Computed values

formula  symmetry  method  heat of formation [eV/atom]  observed
ordered In0.25Ga0.75As  P-43m  r2SCAN+rVV10  -0.40  -
BeFeB  Cmcm  r2SCAN  -0.22  -
Mo6Nb8O7  P4/mmm  r2SCAN  -1.44  -
NiAs-type MgS  P63/mmc  r2SCAN+rVV10  -1.67  MgS (rock-salt, Fm-3m): formation enthalpy -1.82 eV/atom (298 K)
Ta5As4Se  P-6m2  r2SCAN  -0.60  -
HfGeBr4Cl2  P1  r2SCAN  -1.38  -
IrTe4  P2/m  vdW-DF-cx  -0.13  -
HgAg2SiTe4  I-4  r2SCAN  -0.14  -
La8Mg2P3S6  P2/m  r2SCAN+rVV10  -2.07  -
SrPbNdCoTi2O9  P3c1  r2SCAN+rVV10  -2.89  -
Sr3Ga3N5  P-1  HSE06  -0.62  -
SrBaPH  P21/c  r2SCAN+rVV10  -1.05  -